Computed values

At the r2SCAN level, Ti2Sn3 [Fmmm] (remark: the magnetic order is undecided) shows a net spin moment of 0.01 μB/atom. According to r2SCAN, ZrSiPo [P4/nmm] has a mass density of 7.33 g cm⁻³, a decomposition energy ΔEd (compound minus competing phases) of 1 meV per atom, a cohesive energy of 4.89 eV per atom and a DOS at EF of 0.26 per eV per atom. At the r2SCAN level, MgSn2O3 [R-3] shows a formation energy of -1.77 eV per atom. According to r2SCAN, the (30-1) surface of Ta5Nb5Mo2 [C2/m] has an electron work function of 4.64 eV. At the r2SCANh level, a neutral Te vacancy in CdZnTe2 [I-42d] shows a total magnetic moment difference (cell with one vacancy minus perfect cell) of 0.00 μ_B. At the r2SCAN+rVV10 level, PbSc2I2 [R-3m] shows a volume of 31.1 Å3/atom. According to r2SCAN, against HSE06's band edges, interstitial O (O(i)) in Ca5Zr3F22 [P21212] has an EC − ED of 6.27 eV, an energy of the defect's acceptor level (E_VBM = 0) of 3.61 eV and a depth of the deepest CTL from the closest band edge of 3.87 eV. According to r2SCAN, CeCu4Al2 [I4/mmm] has a net spin moment of 0.00 μB/atom. At the r2SCAN+rVV10 level, Mg4HgS5 [I-4] shows a net spin moment of 0.00 μB/atom. At the r2SCAN+rVV10 level, PdInSb [P42/mmc] shows a crystal elongation from the Wulff construction of 1.11, an equilibrium morphology flatness of 1, a fractional area of the dominant set of symmetry-equivalent faces on the Wulff polyhedron of 37 %, a ⟨γ⟩_Wulff of 0.81 J m-2, a formation energy of a 5 nm nanoparticle of -0.248 eV per atom and a sphericity of the equilibrium crystal shape of 0.96. According to r2SCAN+rVV10, a (101) slab of La3RhBi [Pnma] has an electron work function of 2.68 eV. According to PBEsol, harmonic, BaCaBi3 [Pnna] has a PBEsol frequency of the lowest zone-center optical mode (imaginary given as negative) of 20 cm-1, a PBEsol maximum zone-center phonon frequency without the nonanalytic term of 179 cm-1, a PBEsol frequency of the softest cell-doubling mode (negative values denote imaginary modes) of 17 cm-1, a PBEsol minimum phonon frequency ω_min (negative if imaginary, otherwise set to 0) of 0 cm-1, a maximum phonon frequency (PBEsol) of 179 cm-1 and an average phonon wavenumber in GGA-PBEsol of 79 cm-1. At the r2SCANh level, lutetium oxyselenide [P-3m1] shows a net spin moment of 0.00 μB/atom. At the r2SCAN level, the neutral S vacancy (VS) in AgRhS2 [P21/m] shows a total magnetic moment difference (cell with one vacancy minus perfect cell) of 0.00 μ_B. According to HSE06 with spin-orbit coupling where it matters, averaged at 300 K, over all directions, Ca3Zn2P4 [C2/m] has an average effective mass of holes with the HSE06 hybrid functional of 0.32 m₀. At the r2SCAN level, a (10-17) slab of Hf2ZrFe9 [R-3m] shows an electron work function of 3.97 eV. At the r2SCAN level, a (11-1) slab of Y15Ag16SbSe32 [P1] shows a surface energy σ of 0.53 J m-2. According to RPA, on RPBE's structures, a (001) slab of NbWB2 [Amm2] (sites: 2) has an E_ads^RPA(CO) of -1.51 eV. According to r2SCAN, HoSbO4 [P-1] (remark: 4f moments left out) has a net spin moment of 0.00 μB/atom. At the r2SCAN level, ZrMn6GaSn5 [P-6m2] shows a K0 of 70 GPa. According to r2SCAN+rVV10, against HSE06's band edges, an Ag substitutional on Mg (AgMg) in ordered Mg0.25Cd0.75Te [Amm2] (remark: with a trapped carrier that spread in a larger cell) has an energy of the defect's acceptor level (E_VBM = 0) of 0.27 eV and a depth of the deepest CTL from the closest band edge of 0.27 eV. At the r2SCAN+rVV10 level, CuSn2Sb3 [R3m] shows a K0 of 65 GPa. At the r2SCAN level, a (20-1) slab of Sr3Zr4Ge(AsO4)8 [Cm] shows a surface energy σ of 0.43 J m-2. According to HSE06+D3, CdAlBiTe [R3m] has a calculated bandgap of 0.88 eV.